Simulation summary

CsSiP₂O₇F in P2₁, monoclinic, antimony on the phosphorus site (Sb_P) (site 2 of 2), 1 of 8 replaced | DD-RSH-CAM | computed widest gap near the Fermi level 8.863 eV | computed gap between filled and empty levels 8.863 eV
MgGeSn₂O₆ in R3, rhombohedral, gallium on the tin site (Ga_Sn) (site 2 of 2), 1 of 8 replaced | TPSS | net spin moment of the cell 1 μB | largest spin moment on one atom 0.294 μB
TiMo3S4Se4 in P3m1, Cl substituting for S (site 1 of 4), 1 in 16 | r2SCAN+D3(BJ) | lattice constant a 3.277 Å | lattice constant c 25.21 Å | mean distance from the doped site to its 3 nearest neighbours 2.516 Å | change in volume per atom 0.324 %
Y₃IrPd₂Al₃ in P31m, trigonal, gold on the palladium site (Au_Pd), 1 of 6 replaced | r2SCAN-L (remark: doubtful: it includes the strain energy of another functional's geometry) | substitution energy 0.16 eV
B2 ruthenium aluminide in Pm3̄m, cubic, antimony on the ruthenium site (Sb_Ru), 1 of 16 replaced | r²SCAN | density of states within about 0.4 eV of the Fermi level 0.560 states/eV per atom
Sc₆AsP₂Sb₃ in C2/m, monoclinic | optB88-vdW (remark: doubtful: it includes the strain energy of another functional's geometry) | energy of mixing from Sc2AsSb and Sc2PSb in the R-3m structure 2.006 meV/atom
Ti₅Nb₃C₄ in Cm, monoclinic | r2SCAN+rVV10 | density of states within about 0.4 eV of the Fermi level 0.596 states/eV per atom
Ti2Pt3Pd3 in P63/mmc, neutral Pd-on-Ti antisite (site 1 of 2), 48-atom cell | r²SCAN | mean outward shift of the defect site's first shell of neighbours 0.031 Å | largest shift of a host atom 0.044 Å
Ta₂Se in P4/nmm, tetragonal, 2D sheet, 1-layer | HSE06+D3(BJ) | work function 3.59 eV
high-temperature tetragonal niobium oxyphosphate, vanadium on the niobium site, 1 of 4 replaced | DSH | computed widest gap near the Fermi level 4.652 eV | computed gap between filled and empty levels 4.652 eV
Ba₄PtPd₂ in I4̄2d, tetragonal, neutral palladium antisite on the platinum site (Pd_Pt), supercell size: 28 atoms, reference: pure elements | HSE06 (remark: doubtful: it includes the strain energy of another functional's geometry) | formation energy 0.44 eV
Ca₂RhPdSn₄ in Amm2, orthorhombic, silver on the rhodium site (Ag_Rh), 1 of 4 replaced | optB86b-vdW (remark: doubtful: it includes the strain energy of another functional's geometry) | substitution energy 1.12 eV
MgZrZn₂ in Fm3̄m, cubic, (110) slab, 6.9 Å thick layer | HSE06 | density of states within about 0.2 eV of the Fermi level 0.432 states/eV per atom
CsMg₃CdAs₃ in Pmm2, orthorhombic, neutral magnesium antisite on the cadmium site (Mg_Cd), supercell size: 32 atoms, reference: pure elements | GGA-PBEsol | formation energy -0.76 eV
In₃S₄ in I4₁/amd, tetragonal, aluminum on the indium site (Al_In) (4-fold site), 1 of 12 replaced | r2SCAN+rVV10 | substitution energy -1.09 eV
CaNiPt₃O₈ in R3̄m, rhombohedral, neutral oxygen vacancy (V_O) (next to 1 Ni and 2 Pt), supercell size: 26 atoms, reference: pure elements | r²SCAN | formation energy 2.78 eV
Ti₂Co₂Pd in P4/mbm, tetragonal, (101) slab, 5.3 Å thick layer | GGA-PBEsol | surface energy 2.33 J/m²
PdAg3 in Pmmn | r²SCAN | density of states within about 0.2 eV of the Fermi level 0.240 states/eV per atom
CsRbNbI6 in F-43m | LDA | density of states within about 0.4 eV of the Fermi level 0.664 states/eV per atom
Co₈Pt in I4/mmm, tetragonal | HSE06 (remark: doubtful: it includes the strain energy of another functional's geometry) | formation energy -0.15 eV per atom
W₂MoSi₅C₈ in R3m, rhombohedral | HSE06 (remark: doubtful: it includes the strain energy of another functional's geometry) | formation energy 0.19 eV per atom
SrCaZnP₂ in Cmc2₁, orthorhombic, (100) slab, 8.2 Å thick layer | HSE03 | computed band gap 1.21 eV
VBr₂I in Cmcm, orthorhombic, chlorine on the bromine site (Cl_Br), 1 of 16 replaced | r2SCAN+D3(BJ) (remark: doubtful: the cells may differ in a second way, such as a distortion that only some of them made, so their differences needn't come from the stated change) | density of states within about 0.4 eV of the Fermi level 0.337 states/eV per atom | spin polarisation near the Fermi level 99.26 %
Cs₂In₂As₂O in C2/m, monoclinic | GGA-PBEsol | volume 29.1 Å³ per atom
Ca₂AsH in P4/nmm, tetragonal, (100) slab, 8.7 Å thick layer | HSE06 | electron affinity 1.31 eV
Hf2TiIrO8 in Cmm2, (100) surface, 10.0 Å film | GGA-PBEsol (remark: doubtful) | surface energy 1.31 J/m²
sodium diselenide in P6₃/mmc, hexagonal, antimony on the selenium site (Sb_Se), 1 of 16 replaced | optB88-vdW | net spin moment of the cell 0.911 μB | largest spin moment on one atom 0.445 μB
Mg4RhAu2Ag in R-3m | PET-MAD-S 1.6 (machine-learned potential) | shear modulus (Hill average) 29.10 GPa | Young's modulus (Hill average) 78.61 GPa | elastic constant C11 155.2 GPa | elastic constant C12 64.93 GPa | elastic constant C13 45.38 GPa | elastic constant C33 168.0 GPa
Ta5Al3 in Cmmm | r²SCAN | density of states within about 0.4 eV of the Fermi level 0.556 states/eV per atom
GdPdAl in P6̄2m, hexagonal, (101̄0) slab, 6.2 Å thick layer | GGA-PBEsol | surface energy 1.42 J/m²
BeTl₂SiTe₄, thin film exposing the (100) face, ~8 Å thick, indexed on the ordered crystal's axes | r²SCAN | electron affinity 4.70 eV
Cu2Si in P-62m, (10-10) surface, 15.9 Å film | HISS | density of states within about 0.2 eV of the Fermi level 0.236 states/eV per atom